Simulation summary

Within r2SCAN+rVV10, the reaction O-[C5H13O2Si]* + MoO2Cl2 → O-MoO2Cl* + [C5H13O2Si]Cl at a full inhibitor layer of trimethoxy(propyl)silane (bound by Si(nPr)(OMe)3 + H* → SiC5H13O2* + CH4O; 0.7 per nm²) on methylated amorphous SiO2 with 2.8 × 10¹⁴ Si-CH3/cm² and 1.4 × 10¹⁴ OH/cm² (SiOCH model) (supercell area of 1.45 nm²) (remark: one patch of a glass that a learned potential made; the slab may have a lower form) is found to have a reacting Si-Cl distance at the transition state of 2.46 Å, a reacting Mo-O distance at the transition state of 2.18 Å, a reacting Si-O distance at the transition state of 1.85 Å and a reacting Mo-Cl distance at the transition state of 2.60 Å. The reaction O-[C4H12NSi]* + MoCl5 → O-MoCl4* + [C4H12NSi]Cl at a full inhibitor layer of bis(dimethylamino)dimethylsilane (bound by SiMe2(NMe2)2 + H* → SiC4H12N* + C2H7N; 1.8 per nm²), less one molecule per cell, on a-Al2O3 with an OH site density of 7.2 sites/nm² (supercell area of 1.11 nm²) was studied in r2SCAN+rVV10 (remark: an unconfirmed saddle; one patch of a glass that a learned potential made; other bonds change too; the slab has a lower form), where its reacting Si-Cl distance at the transition state equals 2.32 Å, its reacting Mo-O distance at the transition state equals 1.81 Å, its reacting Si-O distance at the transition state equals 1.84 Å and its reacting Mo-Cl distance at the transition state equals 2.58 Å.